Calculated properties

| Formula | Symmetry | Method | Volume per atom [Å^3/atom] |
|---|---|---|---|
| beta-AlGaO3 | C2/m | TPSS | 10.2 |